tetragonal Ta3C2 (space group P4/mbm, tetragonal) | r2SCAN+SOC | energy of formation: -0.23 eV/atom
orthorhombic Ca2Pd2Zn (space group Immm, orthorhombic) | r2SCAN meta-GGA | energy of formation: -0.70 eV/atom
triclinic NbTe2IBr (space group P-1, triclinic) | rev-vdW-DF2 | energy of formation: -0.67 eV/atom
orthorhombic SrBi2S4 (space group Cmcm, orthorhombic) | DFT-LDA (remark: doubtful: it includes the strain energy of another functional's geometry) | energy of formation: -0.98 eV/atom
HfIr2Cu (space group I4/mmm) | optB88-vdW (remark: doubtful: it includes the strain energy of another functional's geometry) | energy of formation: -0.58 eV/atom
tetragonal Zr4RhIn (space group P4/mmm, tetragonal) | r2SCAN meta-GGA | energy of formation: -0.45 eV/atom
orthorhombic barium diazide (BaN6) (space group Fddd, orthorhombic) | HSE06 hybrid DFT | energy of formation: -0.11 eV/atom; vs lab value: BaN6 (P21/m): formation enthalpy -22.3 kJ/mol (298.15 K)
monoclinic Co4Al4SiGe (space group C2/m, monoclinic) | r2SCAN meta-GGA | energy of formation: -0.39 eV/atom
orthorhombic Ir2PdLi3 (space group Cmmm, orthorhombic) | r2SCAN meta-GGA | energy of formation: 0.00 eV/atom
rhombohedral CdAlAsSe (space group R3m, rhombohedral) | PBEsol+D3(BJ) | energy of formation: -0.42 eV/atom
tetragonal BeZnSi2P4 (space group I-4, tetragonal) | r2SCAN meta-GGA | energy of formation: -0.42 eV/atom
LaC8 (space group P6/mmm) | r2SCAN+rVV10 | energy of formation: -0.14 eV/atom